Crystal & Symmetry & System & Method & Remark & Result \\
\hline
Cl$_{2}$GeY$_{2}$ & - & Br on the Cl site (Br$_\text{Cl}$) in a sheet, on 1 of 14 sublattice sites & r²SCAN+D3(BJ)-ATM & doubtful: it includes the strain energy of another functional's geometry & substitution energy 0.3 eV \\
CaPTeY & R3m & - & PBEsol & - & calculated band gap 0.2 eV \\
Mo$_{2}$SSe$_{2}$Te & - & O on the S site (O$_\text{S}$) in a sheet, on 1 of 6 sublattice sites & r²SCAN+D3(BJ)-ATM & doubtful & electron affinity 4.1 eV \\
S$_{4}$TaZr & P2/m & - & HSE03+SOC & - & density of states within about 0.4 eV of the Fermi level 0.328 states/eV per atom \\